First-principles data

1. wurtzite AlN doped with 25% Sc on the cation sites, (0001) film, +3% biaxial strain, one Al<sub>36</sub>Sc<sub>12</sub>N<sub>48</sub> SQS: r2SCAN+rVV10 (remark: this method missed its lab check) ordinary component of the high-frequency dielectric tensor, E ⊥ c 4.86, ε<sub>∞</sub> parallel to c 5.12